[DFT-r2SCAN] Zn on Hf's site near the interface of amorphous HfO2 on amorphous In3GaZn2O8, 2.5 Å into the amorphous HfO2 from interface 2, at a site bonded to 7 O (remark: one site in one model; includes a wider rearrangement of the stack; involves a charge at which the stack's own anions bond to each other; the same calculation in HSE06 missed its lab check): transition level above valence band of amorphous In3GaZn2O8 (0/-2) = 0.61 eV